Compound, Symmetry, System, Functional, Remark, ρ_res [μΩ cm], ρ_res/c (c = defect concentration) [μΩ cm per % of sites]
NiSi, Pnma, "randomly distributed Si vacancies, 24% of Si sites, equivalent to 12.0 per 100 total lattice sites, no thermal vibrations, isotropic average", LDA + Kubo-Greenwood on PBEsol geometries, "not checked against measurements; the lattice partly rebuilt itself on relaxing; a cell changed shape, which a film might not allow", 148, 12